Computed values

Calculations on a surface N atom (bonded to 2 Si, and to C of the adsorbate; 0.3 Å below the adsorbate-free surface's top heavy atom) beside reacted hexafluorobutadiene (split into C2F3 (on N and Si), C2F2 (on N and Si) and F (on Si)) on adsorbate-free β-Si3N4(0001) (coverage 0.67 per nm²) with r²SCAN ΔSCF on r²SCAN+rVV10 geometries (remark: its lab check passed, but had no case like this; the surface is metastable, as it has a lower form; other products may be lower) yield an EB(N 1s) (adsorbate-free surface E_vac = 0, calibrated to one experimental line) of 404.05 eV, a N 1s CLS relative to the substrate component of 1.41 eV, an initial-state part of BE(N 1s) − BE(substrate N 1s) of 1.05 eV and a relaxation contribution to the N 1s chemical shift with respect to the substrate peak of 0.36 eV.
With HSE06 ΔSCF on r²SCAN+rVV10 geometries, we obtain for an N atom (in C9H17N2O3Zr; bonded to 2 C and Zr; one of 2 alike) of the adsorbed product of the step O-Zr(C5H5)(NMe2)2* + O3 → O-Zr(NMe2)2(C5H5O3)* (earlier: ZrCp(NMe2)3 binds at O-H and loses NMe2 as HNMe2) on α-cristobalite SiO2(101) with 4.9 single silanols per nm² (coverage 0.61 per nm²) (remark: its lab check passed, but had no case like this; the product may have lower forms) an EB(N 1s) (adsorbate-free surface E_vac = 0, calibrated to one experimental line) of 403.28 eV.
With r²SCAN ΔSCF on r²SCAN+rVV10 geometries, we obtain for an N atom (bonded to 2 H and C) of intact adsorbed aniline on bare Pt(111) slab (coverage 0.94 per nm²) (remark: its lab check passed, but had no case like this) a N 1s binding energy (referenced to the Fermi level, calibrated to one measured line) of 399.33 eV.
With PBEsol ΔSCF on r²SCAN+rVV10 geometries, we obtain for an N atom (in C12H29N3Ta; bonded to 2 C and Ta, and to Ti of the surface) of the adsorbed product of the step Ta(NtBu)(NEt2)3 → Ta(NtBu)(NEt2)2* + NEt2* on bare TiN(100) (coverage 0.86 per nm²) (remark: its lab check passed, but had no case like this; the product may have lower forms; the hole is probably overscreened in this small cell) a N 1s binding energy (referenced to the Fermi level, calibrated to one measured line) of 399.26 eV and a N 1s CLS relative to the substrate component of 1.82 eV.
With PBEsol ΔSCF on r²SCAN+rVV10 geometries, we obtain for an N atom (in C4H11N2Zr; bonded to 2 C and Zr) of the adsorbed product of the step O-Zr(NMe2)3* → O-Zr(NMe2)(NMeCH2)* + HNMe2 (earlier: Zr(NMe2)4 binds at O-H and loses NMe2 as HNMe2) on hydroxyl-covered monoclinic ZrO2(-111) with a bridging OH density of 4.5 × 10¹⁴ cm⁻² (coverage 0.75 per nm²) (remark: its lab check passed, but had no case like this; the product may have lower forms) an EB(N 1s) (adsorbate-free surface E_vac = 0, calibrated to one experimental line) of 402.09 eV.
With HSE06 ΔSCF on r²SCAN+rVV10 geometries, we obtain for an N atom (in a molecule with no bond to the surface; bonded to 2 C and Si; accepting an H bond from O) of intact adsorbed SiMe3(NEt2) on hydroxylated α-Al2O3(0001), with 15.3 bridging OH per nm² (coverage 0.73 per nm²) (remark: its lab check passed, but had no case like this) an EB(N 1s) (adsorbate-free surface E_vac = 0, calibrated to one experimental line) of 402.87 eV.
With RPBE ΔSCF on r²SCAN+rVV10 geometries, we obtain for an N atom (in C6H18N3Sn; bonded to 2 C and Sn, and to Cu of the surface) of reacted Sn(NMe2)4 (split into C6H18N3Sn (on Cu) and C2H6N (on Cu)) on bare Cu(111) slab (coverage 0.67 per nm²) (remark: its lab check passed, but had no case like this; other products may be lower) a N 1s binding energy (referenced to the Fermi level, calibrated to one measured line) of 397.96 eV.
With HSE06 ΔSCF on r²SCAN+rVV10 geometries, we obtain for an N atom (in C2H6N; bonded to 2 C, and to Hf of the surface; N-C 1.47 Å, N-surface Hf 2.14 Å) of the adsorbed product of the step Hf(NMe2)3* → Hf(NMe2)2* + NMe2* (earlier: Hf(NMe2)4 dissociates at its bond to NMe2) on bare (-111) surface of monoclinic HfO2 (coverage 0.76 per nm²) (remark: its lab check passed, but had no case like this; the product may have lower forms) an EB(N 1s) (adsorbate-free surface E_vac = 0, calibrated to one experimental line) of 403.03 eV.